Computed values

According to RPBE//rev-vdW-DF2, the reaction SiH3OC(CF3)(CHC(CF3)(O))* → hfac* + SiH3* on Rh(111) (hfac: hexafluoroacetylacetonate) (remark: it probably has a faster way to split; only an estimate, as no saddle converged; a reactant or product has no intact minimum) has a TS energy vs. gas-phase reactant of 0.46 eV.
At the scalar-relativistic r2SCAN level, the isolated neutral Li–Na diatomic system (lowest electronic state found) shows an excitation energy from the lowest to the next electron configuration found at 1.1 Å of 0.90 eV, an excitation energy from the lowest to the next electron configuration found at 1.2 Å of 0.83 eV, an excitation energy from the lowest to the next electron configuration found at 1.3 Å of 0.79 eV, an excitation energy from the lowest to the next electron configuration found at 1.4 Å of 0.78 eV, an excitation energy from the lowest to the next electron configuration found at 1.5 Å of 0.79 eV and an excitation energy from the lowest to the next electron configuration found at 1.6 Å of 0.82 eV.
According to r2SCAN+rVV10//rev-vdW-DF2, MoCl₅* + H* → MoCl₄* + HCl* on Mo(321) (10.8 H/nm² precoverage) (1.11 nm² cell) (remark: the same calculation in rev-vdW-DF2 missed its lab check on clean surfaces' barriers; the layer rearranges into a higher form than its reference, and a lower one may exist; it may split as it lands; only an estimate, as no saddle converged) has a reaction barrier referenced to the separately adsorbed reactants of 1.88 eV.
At the scalar-relativistic PBE0 level, the isolated neutral Kr–Bi diatomic system (lowest electronic state found, head-on collision, by centre-of-mass energy) (remark: not checked against measurements) shows a turning-point distance for a collision energy of 300 eV of 0.984 Å, a turning-point distance for a collision energy of 1000 eV of 0.727 Å and a turning-point distance for a collision energy of 3000 eV of 0.526 Å.
According to r2SCAN on r2SCAN+rVV10 geometries, a surface O atom (bonded to 2 Hf; accepting an H bond from N; 0.8 Å below the adsorbate-free surface's top heavy atom) beside reacted Hf(NMe2)4 (turned into C8H25HfN4 (with H from the slab, on Hf and O)) on OH-terminated m-HfO₂(001) (7.6 bridging OH nm⁻²) (coverage 0.95 per nm²) (remark: other products may be lower) has a ground-state Bader charge of O of -1.27 e and a Bader charge of O with the core hole (hole charge included) of -0.77 e.
According to r2SCAN ΔSCF on r2SCAN+rVV10 geometries, a Si atom (bonded to O and 3 C) of intact adsorbed SiMe3(OMe) on NiSi(010) (clean surface, Pnma indexing, b = shortest axis) (coverage 0.89 per nm²) (remark: not checked against measurements; the thin slab distorts; the surface is metastable, as it has a lower form; the hole is probably overscreened in this small cell) has a core-level Si 2p3/2 binding-energy shift (relative to Si bonded to O and 3 C in gaseous SiMe3(OMe), after adding the adsorbate-free surface's work function) of 0.58 eV and a final-state (screening) part of the Si 2p3/2 shift (relative to Si bonded to O and 3 C in gaseous SiMe3(OMe), after adding the adsorbate-free surface's work function) of -1.71 eV.
At the scalar-relativistic r2SCAN level, the isolated neutral B–Si diatomic system (lowest electronic state found, spin-unrestricted) shows a number of spin-up minus spin-down electrons with the atoms 0.07 Å apart of 1, a number of spin-up minus spin-down electrons with the atoms 0.1 Å apart of 1, a number of spin-up minus spin-down electrons with the atoms 0.125 Å apart of 1, a number of spin-up minus spin-down electrons with the atoms 0.15 Å apart of 1, a number of spin-up minus spin-down electrons with the atoms 0.2 Å apart of 1 and a number of spin-up minus spin-down electrons with the atoms 0.25 Å apart of 1.
At the rev-vdW-DF2//r2SCAN+rVV10 level, tricarbonyl(trimethylenemethane)ruthenium adsorbed on a full inhibitor layer of bis(dimethylamino)dimethylsilane (bound by SiMe2(NMe2)2 + H* → SiC4H12N* + C2H7N; 2.0 per nm²) on β-Si₃N₄(0001) surface with OH and NH densities of 6.0 and 6.0 nm⁻², respectively (1.50 nm² cell) (remark: not checked against measurements; the slab has a lower form) shows an energy change on adsorption of the intact molecule (negative if bound) of -0.35 eV.
According to PW6B95-D3(BJ)//ωB97X-D3(BJ), the product complex of the gas-phase reaction SiCl3(CH2CH2CH3) + Si(NH2)4 → SiCl2(NH2)(CH2CH2CH3) + SiCl(NH2)3 (singlet; second reactant: a molecular model of an amino group; surface modeled: silicon nitride) (remark: not checked against measurements) has an enthalpy change from the free reactants at 298 K of -42.0 kJ/mol.
At the PBEsol on r2SCAN geometries level, substitutional Al in Ti in P6₃/mmc (remark: not checked against measurements) shows a heat of solution of Al from bulk aluminum of -0.89 eV.
At the HSE06-D3(BJ) on r2SCAN+rVV10 geometries level, an R-type MoSe₂/WSe₂ heterobilayer (MoSe₂ on top) with AbA CaC stacking (sites lettered from the bottom, anions in capitals, strained to a common lattice) (remark: not checked against measurements) shows a ΔV (top vacuum − bottom vacuum) of 17.6 mV.
At the RPBE//rev-vdW-DF2 level, the elementary step *Ti(NH)F₄ → *Ti(HF)NF₃ on the N/Ti-terminated (100) surface of TiN shows an ETS − EIS, with the adsorbed reactant as initial state of 1.81 eV.
At the HSE06 on r2SCAN+rVV10 geometries level, a free-standing (011) film of 3 cation layers cut from monoclinic (P21/c) ZrO2 (bare) (remark: not checked against measurements; the k-mesh can miss a band edge) shows an electron affinity (E_vac − bulk EC), higher-E_vac face of 2.58 eV and an EA (bulk band edge, lower-vacuum-level surface) of 1.88 eV.
According to r2SCAN + Boltzmann transport, epsilon-NiIn in P6/mmm (remark: this method missed its lab check) has a ρph along the a axis at 295 K of 24.6 uOhm cm, a phonon-limited electrical resistivity along c at 295 K of 3.46 uOhm cm and a direction-averaged phonon-limited resistivity at 295 K of 8.09 uOhm cm.
According to B3LYP-D4/C-PCM with 12 explicit outer waters, [Ru(C₂O₄)₂(H₂O)₂]- (solvent: water) (octahedral, doublet, ligand bound by 4 carboxyl O; ligand, in any protonation state: oxalate) has a Ru–O(ligand carboxyl) bond distance (mean) of 2.044 Å, a d_avg(Ru–OH₂) of 2.049 Å, a total number of HBs donated to the outer solvating waters of 4 and a number of hydrogen bonds donated to the solute by outer-shell water molecules of 8.
According to LC-ωPBE-D3(BJ)/SMD//B3LYP-D4, the aqueous cleavage of the Si-N bond of Si(NH2)2F-NHSiH3 (a cluster model of silicon nitride) by water (helped by acetic acid) (3 further explicit waters, etchant at 1 mol/L, associative path) (remark: this method missed its lab check; probably overstates the barrier, as another protonated group would leave first; ωB97M-V's Si-N barriers are far below those from measured etch rates) has a Gibbs energy of activation at 25 °C taken as the largest increase from the reactants or any preceding minimum on or off the reaction path of 34.8 kJ/mol and a lg(k/s⁻¹) per bond from Eyring theory at 25 °C and c(etchant) = 1 mol/L of 6.7.
At the RPBE on rescaled PBEsol geometries level, the densely packed, square-faceted A step on the (111) facet of Ir in Fm-3m (unreconstructed, one layer high, from the vicinal (112) surface with terraces 6.3 Å wide) (remark: such dipoles came out smaller than the few measured ones) shows a step-edge dipole p_step per unit cell along the step (positive if the work function drops) of 0.114 D.
According to ωB97X-D3(BJ), gaseous AlEt3 (name: triethylaluminium) has a Hirshfeld charge on Al of 0.57 e and a Hirshfeld charge of each ethyl fragment of -0.19 e.
According to transition-state theory on ωB97M-V//r2SCAN+rVV10 with a CCSD(T) cluster correction, the reaction Cl* + H* → HCl(g) (recombinative desorption) at the two atoms of one dimer (Si-Cl and Si-H) on otherwise H-covered Si(001)-2×1 under −1.5% in-plane strain (2.29 nm² cell) (remark: r2SCAN+rVV10 missed its lab check on barriers; the products lie above the transition state; the saddle may be that of another motion) has a log10 k (k in s⁻¹) at 400 °C of -6.4, a log10 k (k in s⁻¹) at 600 °C of -1.5, a log10 k (k in s⁻¹) at 800 °C of 1.5 and a log10 k (k in s⁻¹) at 1000 °C of 3.6.
At the LAK on r2SCAN geometries level, an O atom (bonded to 3 In; 3.97 Å from the defect) at interstitial H (charge +1; as a hydroxyl; nearest metals Zn at 2.4 Å, In at 2.6 Å, Ga at 2.6 Å, In at 2.8 Å and In at 3.1 Å) in amorphous In-Ga-Zn oxide (In:Ga:Zn = 5:1:3) (remark: such values missed their lab check; a learned potential made the glass) shows a C_Q(¹⁷O) of 4.45 MHz.
According to DD-PBE0 on r2SCAN+rVV10 geometries, the perovskite polymorph of KNbO₃ ((001) film at -2% biaxial strain, space group P4mm) (remark: not checked against measurements) has a computed bandgap of 3.16 eV.
At the transition-state theory on rev-vdW-DF2 with r2SCAN+rVV10's prefactor level, the aluminum adatom on graphene (remark: the same calculation in r2SCAN+rVV10 missed its lab check on barriers) shows a surface-diffusion hop rate per path, lowest-barrier direction, 25 °C of 6e+10 s⁻¹.
At the HSE06 on r2SCAN geometries level, an O atom (bonded to 2 In and 2 Zn; 3.27 Å from the defect) at an O vacancy holding two H (charge +2; as one H on metal and a hydroxyl; the missing O was bonded to 1 In, 1 Ga and 2 Zn; nearest metals Zn at 1.8 Å, Zn at 2.0 Å, Ga at 2.2 Å, In at 2.9 Å and Zn at 3.3 Å) in amorphous In-Ga-Zn oxide (In:Ga:Zn = 2:1:2) (remark: such values missed their lab check; a learned potential made the glass) shows a C_Q(¹⁷O) of -3.00 MHz.
According to transition-state theory on rev-vdW-DF2//r2SCAN+rVV10, tricarbonyl(trimethylenemethane)ruthenium adsorbed on a full inhibitor layer of butylamine (bound by BuNH2 → C4H10N* + ½ H2; 2.5 per nm²) on bare Ru(0001) (1.57 nm² cell) (remark: not checked against measurements; it binds more strongly between the inhibitors; with estimated vibrations) has a log10(k_des/s⁻¹) for molecular desorption at 150 °C of 12.6.